Calculated properties

beta-Ge3N4 [P63/m] was studied in LDA (remark: doubtful), where its ΔEf equals -0.33 eV per atom. When Ge3N4 (phase not stated) is measured, the formation enthalpy is -65.3 kJ/mol (298 K).
Within GGA-PBEsol, yttrium scandate [R-3c, #167] is found to have a ΔEf of -3.57 eV per atom.
PbBeS2 [P3m1, #156] was studied in GGA-PBEsol, where its ΔEf equals -0.55 eV per atom.
Within LDA, GaBN2 [R3m] (remark: doubtful: it includes the strain energy of another functional's geometry) is found to have a ΔEf of -0.81 eV per atom.
monoclinic silver antimony sulfide [C2/c, #15] was studied in r²SCAN (remark: doubtful: it includes the strain energy of another functional's geometry), where its ΔEf equals -0.27 eV per atom. When AgSbS2 (phase not stated) is measured, the formation enthalpy is -0.267 eV/atom (298 K, EMF).
PdBrCl [Cc] was studied in GGA-PBE (remark: doubtful: it includes the strain energy of another functional's geometry), where its ΔEf equals -0.43 eV per atom.
Within GGA-PBE, Y4Mn13B4 [Cmmm, #65] is found to have a ΔEf of 0.10 eV per atom.
Within PET-OMat-S (machine-learned potential), NaCs3BrICl2 [P4/mmm, #123] is found to have a ΔEf of -1.80 eV per atom.
Pb3ZrTi2O9 [Cmmm, #65] was studied in SevenNet-0 (machine-learned potential), where its ΔEf equals -2.35 eV per atom.
SnWSe4 [P2/m, #10] was studied in r²SCAN (remark: doubtful: it includes the strain energy of another functional's geometry), where its ΔEf equals -0.32 eV per atom.
ScIn2AlO6 [R3, #146] (R3 ordering, 46% unlike pairs) was studied in SevenNet-l3i5+D3(BJ) (machine-learned potential), where its ΔEf equals -2.45 eV per atom.
SnSi2O6 [C222, #21] was studied in r²SCAN (remark: doubtful: it includes the strain energy of another functional's geometry), where its ΔEf equals -2.49 eV per atom.